DFT results

r2SCAN and r2SCAN+rVV10 run on Si₂Se₃S (space group No. 8) finished: static dielectric constant = 5.8
r2SCAN + SOC run on Ba2Ca2BiSbS (space group I4mm), electrons (remark: The undoped crystal's own electrons and holes change the coefficient by 10 μV/K or more up to 10¹⁸ per cm³ at 600 K and up to 10¹⁹ at 900 K, and the second set's often at heavier doping and lower temperature too. Those values hang on the gap, and on giving electrons and holes the same relaxation time. r2SCAN usually makes a gap too narrow. HSE06 gives these bands a gap of 0.56 eV) finished: Seebeck coefficient at 300 K (doping 1e+18 per cm³) = -339 μV/K, Seebeck coefficient at 300 K (doping 1e+19 per cm³) = -159 μV/K, Seebeck coefficient at 300 K (doping 1e+20 per cm³) = -52 μV/K
r2SCAN + SOC run on wurtzite boron arsenide (space group No. 186), CB electrons finished: highest power factor over relaxation time (300 K) = 33 ×10¹⁰ W/(m K² s), highest power factor over relaxation time (600 K) = 100 ×10¹⁰ W/(m K² s), highest power factor over relaxation time (900 K) = 190 ×10¹⁰ W/(m K² s)
r2SCAN+rVV10 run on In(SeO₃)Cl (space group No. 61), for T = 600 K finished: cubic forces at classical thermal displacements percent of harmonic = 23, four phonon percent of heat carrying phonons scattering = 21, tunnelling percent of conductivity = 20
r2SCAN and r2SCAN+rVV10 run on KCuTe (space group P63/mmc) finished: highest polar longitudinal frequency = 194 cm-1
HSE06 run on Cu(IO₃)₂ (copper(II) iodate) (space group No. 11) finished: electronic permittivity = 4.21, refractive index = 2.05, birefringence = 0.237, reflectance below the gap = 0.119, electronic polarisability = 15.6 Å³ per formula unit; vs experiment: Cu(IO3)2 (α, P21): refractive index = 1.94 (single crystal, at 589 nm, middle principal value)
r2SCAN+rVV10 run on MgHgSe₂ (space group No. 8), for T = 300 K finished: lattice thermal conductivity within one 100 nm grain (a) = 0.94 W/(m K), lattice thermal conductivity within one 100 nm grain (b) = 0.86 W/(m K), lattice thermal conductivity within one 100 nm grain (c) = 0.83 W/(m K)
HSE06 run on Li₈SiO₆ (octalithium silicate) (space group No. 185) finished: electronic permittivity = 2.57, refractive index = 1.60, birefringence = 0.007, reflectance below the gap = 0.054, electronic polarisability = 10.9 Å³ per formula unit
r2SCAN run on Mg2MnSc2S6 (space group C2/m), at 300 K finished: frequency below which heat is carried (50%) = 59 cm-1, frequency below which heat is carried (90%) = 251 cm-1
r2SCAN run on BiBO3 (space group P21/c) finished: energy above hull = 0.0 meV/atom, cohesive energy = 5.38 eV/atom, density = 6.77 g/cm³, formation energy with spin-orbit coupling = -1.885 eV/atom
r2SCAN run on Sr2BiGaS5 (space group Cmc21) finished: powder d = 4.91 pm/V, largest d with pump and harmonic polarised alike = 8.55 pm/V, Miller ratio = 0.034 pm/V
PBEsol on HSE06 bands + SOC run on MgO (magnesium oxide), free holes finished: drift mobility at 300 K = 15 cm²/(V s), weighted mobility at 300 K = 110 cm²/(V s), diffusion coefficient at 300 K = 0.39 cm²/s, momentum relaxation time at 300 K = 21 fs, acoustic branches share of resistance to nearest 5 percent = 20, conductivity mass at 300 K = 2.4 m_e
r2SCAN run on Ba₅Nb₃O₃F₂₀ (space group No. 176) finished: rms displacement at 298 K (F, c) = 0.121 Å, rms displacement at 298 K (F, perpendicular to c) = 0.136 Å
r2SCAN+U run on LaFe3(BO3)4 (space group R32), at 300 K finished: median free path (heat carriers) = 11 nm, median speed (heat carriers) = 2.8 km/s, median lifetime (heat carriers) = 3.8 ps
r2SCAN+U and HSE06 run on Ti₂O₂F₃ (space group No. 9) finished: strongest infrared line = 614 cm-1, strongest infrared line's intensity = 637 km/mol, total infrared intensity = 7411 km/mol, highest polar longitudinal frequency = 831 cm-1
r2SCAN run on Rb₂Co₃S₄ (space group No. 72), for T = 300 K finished: median free path (heat carriers) = 16 nm, median speed (heat carriers) = 1.9 km/s, median lifetime (heat carriers) = 7.9 ps
r2SCAN+rVV10 run on Hg(HF)₂(AsF₆)₂ (space group No. 2) finished: nearest neighbours (H–F) = 0.96 Å, nearest neighbours (As–F) = 1.70 Å, nearest neighbours (Hg–F) = 2.28 Å
HSE06 + SOC run on Ag2SnTeS2 (space group Cmc21), electrons finished: highest power factor over relaxation time (with a coefficient of at least 100 microvolt per K, 600 K) = 3.9 ×10¹⁰ W/(m K² s), highest power factor over relaxation time (with a coefficient of at least 100 microvolt per K, 900 K) = 7.1 ×10¹⁰ W/(m K² s)
r2SCAN+rVV10 and r2SCAN run on CdZnSe2 (space group I-42d) (remark: signs depend on the cell's orientation) finished: piezoelectric strain coefficient (d14) = 5.3 pC/N, piezoelectric strain coefficient (d36) = 5.4 pC/N
r2SCAN run on Hf5Ge3 (space group P63/mcm) finished: rms displacement along one axis at 0 K (Hf) = 0.030 Å, rms displacement along one axis at 0 K (Ge) = 0.037 Å
r2SCAN + SOC run on Zr₂Pd₂AlSb (space group No. 122), CB electrons (remark: The undoped crystal's own electrons and holes change the coefficient by 10 μV/K or more up to 10¹⁸ per cm³ at 600 K and up to 10¹⁹ at 900 K, and the second set's often at heavier doping and lower temperature too. Those values hang on the gap, and on giving electrons and holes the same relaxation time. HSE06 gives these bands a gap of 0.79 eV) finished: Seebeck coefficient at 300 K (doping 1e+18 per cm³) = -548 μV/K, Seebeck coefficient at 300 K (doping 1e+19 per cm³) = -354 μV/K, Seebeck coefficient at 300 K (doping 1e+20 per cm³) = -179 μV/K, Seebeck coefficient at 300 K (doping 1e+21 per cm³) = -47 μV/K
r2SCAN and r2SCAN+rVV10 run on RbAuBr₃ (space group No. 12) finished: highest polar longitudinal frequency = 243 cm-1
r2SCAN run on CuGaRhO₄ (space group No. 91) finished: rms displacement at 298 K (O, c) = 0.075 Å, rms displacement at 298 K (O, perpendicular to c) = 0.069 Å
HSE06 + SOC run on ZrTi₂N₄ (space group No. 63) finished: undoped Seebeck coefficient (300 K) = -3 μV/K, undoped Seebeck coefficient (600 K) = -6 μV/K, undoped Seebeck coefficient (900 K) = -7 μV/K